ordered Li<sub>2</sub>Zr<sub>0.5</sub>Ti<sub>0.5</sub>SiO<sub>5</sub> (space group No. 99) was studied in hybrid DFT (HSE06) (remark: doubtful: it includes the strain energy of another functional's geometry), where its energy of mixing ΔE<sub>mix</sub> (reference states: Li<sub>2</sub>TiSiO<sub>5</sub> and Li<sub>2</sub>ZrSiO<sub>5</sub>, both in space group P4/nmm) equals 9.962 meV per atom.